{"compound": "OsAl", "space_group": "Pm-3m, cubic", "system": "helium trapped by the aluminum vacancy", "method": "RPBE on rescaled r2SCAN geometries", "remark": "not checked against measurements; the lone vacancy reconstructs, with one Os atom moved from its own site to a site of Al", "log₁₀ c_v for 50% He trapping at 100 °C (c_v in vacancies per host atom)": -43.2, "log₁₀ c_v for 50% He trapping at 400 °C (c_v in vacancies per host atom)": -23.9, "log₁₀ c_v for 50% He trapping at 800 °C (c_v in vacancies per host atom)": -15.0}
{"compound": "TaC", "space_group": "Fm-3m, cubic", "system": "helium trapped by the tantalum vacancy", "method": "PBEsol on rescaled r2SCAN geometries", "remark": "not checked against measurements", "log₁₀ c_v for 50% He trapping at 100 °C (c_v in vacancies per host atom)": -68.3, "log₁₀ c_v for 50% He trapping at 400 °C (c_v in vacancies per host atom)": -38.0, "log₁₀ c_v for 50% He trapping at 800 °C (c_v in vacancies per host atom)": -23.9}
{"compound": "RhAl", "space_group": "Pm-3m, cubic", "system": "helium trapped by the aluminum vacancy", "method": "RPBE on rescaled r2SCAN geometries", "remark": "not checked against measurements", "log₁₀ c_v for 50% He trapping at 100 °C (c_v in vacancies per host atom)": -49.0, "log₁₀ c_v for 50% He trapping at 400 °C (c_v in vacancies per host atom)": -26.8, "log₁₀ c_v for 50% He trapping at 800 °C (c_v in vacancies per host atom)": -16.5}